Simulation summary

Ba2AgZn2 (Amm2, No. 38) was studied in r2SCAN meta-GGA, where its volume-specific absorption cross-section σ_abs/V of a small sphere in H₂O (400–700 nm) equals 33 μm²/μm³ and its volume-specific absorption cross-section σ_abs/V of a small sphere in H₂O (700–1350 nm) equals 6.3 μm²/μm³.
ZrMoGe (Pnma, No. 62) was studied in r2SCAN meta-GGA, where its EFG tensor eigenvalue V_zz for Zr equals 3.11 ×10²¹ V/m², its η of the EFG at Zr equals 0.40, its magnitude of e²qQ/h at the Zr site equals 13.2 MHz, its highest zero-field quadrupole resonance frequency of the Zr nuclei equals 3.85 MHz, its EFG tensor eigenvalue V_zz for Mo equals -6.53 ×10²¹ V/m² and its η of the EFG at Mo equals 0.70.
Within r2SCAN+rVV10, CuTe2I (P2_1/c, No. 14) is found to have a linear pressure coefficient of E_g of -31.1 meV/GPa, a computed volumetric deformation potential of the energy gap of 0.56 eV, a computed slope of the minimum direct gap vs. ln(V/V_0) of 0.01 eV and a modulus of hydrostatic compression of 17.9 GPa.
Within r2SCAN meta-GGA, ZrCu4In (F-43m, No. 216) is found to have a mean Bader basin volume V_Bader of Zr of 14.6 Å³, a mean Bader basin volume V_Bader of Cu of 13.5 Å³ and a mean Bader basin volume V_Bader of In of 18.6 Å³.
BaTaH7 (P2_1, No. 4) was studied in r2SCAN shifted to the HSE06 gap, where its refractive index at 589 nm for light polarized at 24° to a equals 2.18, its principal refractive index at 589 nm (axis inclined 46° to c) equals 2.33 and its real part of the refractive index for E ∥ b at 589 nm equals 2.75.
Within r2SCAN+SOC, BaCaAs2O7 (P-1) is found to have a valence-band spin splitting of 0.00 meV, a spin-splitting parameter α of the valence band of 0.00 eV Å, a SOC-induced conduction-band spin splitting of 0.00 meV and a conduction-band spin-splitting coefficient α of 0.00 eV Å.
Within r2SCAN+U, low-temperature clinopyroxene LiVSi2O6 is found to have a bulk elastic modulus of 103 GPa.
LiEu2Al(CN2)4 (C2/c, No. 15) was studied in r2SCAN meta-GGA, where its carbon 2p occupation number per atom equals 1.9, its DOS-weighted average of E − E_VBM over occupied C 2p states equals -7.82 eV, its nitrogen 2p occupation number per atom equals 4.0 and its DOS-weighted average of E − E_VBM over occupied N 2p states equals -6.39 eV.
Within r2SCAN meta-GGA, ZrV2Pd9 (R-3m) is found to have a net magnetic moment μ of 0.00 μ_B/atom.
Within r2SCAN+rVV10 shifted to the HSE06 gap, C18H17NO4 (P2_1, No. 4) is found to have a long-wavelength refractive index of 1.80, an electronic contribution to the dielectric constant of 3.22, a 589 nm refractive index of 1.89, a static electronic birefringence of 0.153, a double refraction for 589 nm light of 0.252 and an Abbe value of 9.2.
Within r2SCAN meta-GGA, Sr2Mg3ZnSn4 (P-4m2, No. 115) is found to have a cell volume per atom of 27.0 Å³/atom.
Within r2SCAN+rVV10, Pb(PF6)2 (P-4m2, No. 115) is found to have an electron effective mass m* of 1.40 m0.